Task: estimate the DFT (PBE) result for ordered Sn0.5Si0.5O2 (space group #5) ((010) plane strained biaxially by +2.4%).
Answer: reciprocal of the direction-averaged inverse hole effective mass 1.903 m0, strain-induced change in total energy 3.859 meV atom⁻¹ and average in-plane stress (tensile positive) 1.680 GPa

Q: What does PBE+SOC give for the indium aluminum sulfide InAlS3 (space group #194)?
A: The calculated band gap is 0.95 eV.

Task: estimate the GFN1-xTB (tight binding) result for ordered AlP0.5As0.5 (space group #115) (-1% [110] uniaxial strain).
Answer: strain-induced change in total energy 0.387 meV atom⁻¹ and uniaxial stress (tension positive) -0.564 GPa

Task: estimate the DFT (PBEsol) result for the calcium palladium germanide Ca2Pd2Ge (space group #43) ((100) plane strained biaxially by -0.5%).
Answer: a-axis lattice constant 9.902 Å, unit-cell edge length b 15.30 Å, c 5.519 Å, mass density 5.808 g/cm3, nearest-neighbor distance averaged over all atoms 2.690 Å and shortest Ge–neighbor distance in the first coordination shell 2.482 Å

Task: estimate the PET-MAD-S 1.6 (machine-learned potential) result for InGa2NSb2 (space group #119).
Answer: ΔE_f 0.14 eV atom⁻¹

Q: What does AM05 give for the Co-Cu-Al compound CoCuAl2 (space group #123) (-0.75% [100] uniaxial strain)?
A: The magnetic moment per atom is 0.03 μ_B/atom.

Task: estimate the DFT-LDA result for ordered Mg0.2Zn0.8S (space group #119).
Answer: θ_D from elastic constants 360.0 K

Task: estimate the DFT-LDA result for B1 scandium monosulfide (remark: without LO-TO splitting).
Answer: highest phonon wavenumber at q = 0 (without LO–TO splitting) 338 cm-1

Task: estimate the PW91 result for sodium iron trifluoride (space group #63) ((010)-layered antiferromagnetic order) (remark: doubtful: the gap is so narrow that the bands may be crossed or inverted).
Answer: calculated band gap 0.13 eV

Q: What does DFT (PBEsol) give for MgY2GeS6 (space group P-6m2)?
A: The ΔE_f is -1.27 eV atom⁻¹.

Task: estimate the DFT (PBEsol) result for the manganese cadmium oxide Mn3Cd3O8 (space group #12) (remark: doubtful).
Answer: density of states within about 0.4 eV of the Fermi energy 0.268 states/eV per atom and spin polarisation in the vicinity of the Fermi level -16.72 %

Q: What does DFT (PBE) give for ordered Si0.5Ge0.25Sn0.25 (space group #115)?
A: The V/N is 24.9 Å³/atom.

Q: What does DFT-LDA give for 1T-platinum diselenide?
A: The lowest zone-center optical phonon frequency (negative if imaginary) is 160.8 cm-1.

Task: estimate the DFT (PBEsol) result for AsFe2SbO6 (space group #160) (remark: not the ground state).
Answer: magnetic moment per atom 0.99 μ_B/atom

Task: estimate the r²SCAN+D3(BJ) result for Re2S3Se (space group P-3m1).
Answer: V/N 18.4 Å³/atom

Task: estimate the PET-OMAD-S (machine-learned potential) result for Cd3Zn3S4Se2 (space group P3m1).
Answer: V/N 23.0 Å³/atom

Task: estimate the DFT (PBEsol) result for PbZrO3 (space group Amm2) (-1.6% biaxial strain in the (010) plane).
Answer: reciprocal of the direction-averaged inverse hole effective mass 0.536 m0, strain-induced change in total energy 5.577 meV atom⁻¹ and average in-plane stress (tensile positive) -3.664 GPa

Q: What does rigid-ion Morse (force field) give for Mg2TiGeO6 (space group #146)?
A: The V/N is 10.1 Å³/atom.

Q: What does DFT (PBE) give for a sheet of BiSbSTe2?
A: The a-axis lattice constant is 4.252 Å, the nearest-neighbor distance averaged over all atoms is 2.952 Å and the out-of-plane distance between the outermost atoms is 7.226 Å.

Q: What does DFT (PBEsol) give for GeSSe (space group #5)?
A: The V/N is 20.6 Å³/atom.

Task: estimate the MACE-MPA-0 (machine-learned potential) result for the magnesium hafnium zirconium oxide Mg4HfZrO8 (space group #12).
Answer: Hill shear modulus 71.00 GPa, E_Hill 182.6 GPa, Poisson's ratio (Voigt–Reuss–Hill average) 0.286, v_L (polycrystal) 6.986 km s⁻¹, v_t (polycrystal) 3.828 km s⁻¹ and θ_D from elastic constants 553.2 K

Q: What does r2SCAN meta-GGA give for HfMoCN (space group #174) (at 8 gigapascals)?
A: The volume change is -2.813 %.

Q: What does DFT (PBEsol) give for Mg2STe (space group P3m1) (+1% biaxial strain in the (11-20) plane)?
A: The strain-induced change in total energy is 0.926 meV atom⁻¹ and the average in-plane stress (tensile positive) is 0.634 GPa.

Task: estimate the HSE06@PBE result for BaPbOS (space group #160) (+2% [0001] uniaxial strain).
Answer: calculated minimum direct band gap 2.776 eV